formula & symmetry & case & theory & result \\
\hline
Co3Ru3Ni2 & Pmm2 & - & PET-OMat-S (machine-learned potential) & incompressibility 206 GPa \\
Li2O (lithium oxide) & Pn-3m, cubic & - & DFT-PBEsol & frequency of the lowest Γ-point optical mode (negative values denote imaginary frequencies) -75.50 cm-1 \\
HfS3 (hafnium trisulfide) & P21/m, monoclinic & +3% biaxial strain parallel to (001) & SevenNet-l3i5+D3(BJ) (machine-learned potential) & energy relative to the unstrained structure 10.65 meV per atom; average of the two in-plane principal stresses (tension taken as positive) 2.755 GPa \\
HfTiO4 & C2/m & +2.25% shear strain between [010] and [001] & PET-MAD-S 1.6 (machine-learned potential) & energy relative to the unstrained structure 0.818 meV per atom; τ_shear 0.944 GPa \\